{"formula": "SrSc2O4", "sg": "Pnma", "xc": "SCAN", "magnetic moment [μ_B/atom]": 0.00}
{"formula": "Ni5O8", "sg": "Imm2", "xc": "r2SCAN+U", "magnetic moment [μ_B/atom]": 0.00}
{"formula": "1T-HfS₂", "xc": "vdW-DF-cx", "magnetic moment [μ_B/atom]": 0.00}
{"formula": "Ta₄O", "sg": "C2/m", "xc": "DFT (PBEsol)", "magnetic moment [μ_B/atom]": 0.00}
{"formula": "MgZnGe2As4", "sg": "I-4", "xc": "DFT (r2SCAN)", "magnetic moment [μ_B/atom]": 0.00}
{"formula": "Hf(CN₂)₂", "sg": "Pnnm", "xc": "r2SCAN+rVV10", "magnetic moment [μ_B/atom]": 0.00}
{"formula": "ScZr₂B₄N", "sg": "R3m", "xc": "DFT (r2SCAN)", "magnetic moment [μ_B/atom]": 0.00}
{"formula": "Ag₂Pd₃Se₄", "sg": "P2₁/c", "xc": "hybrid DFT (HSE06)", "magnetic moment [μ_B/atom]": 0.00}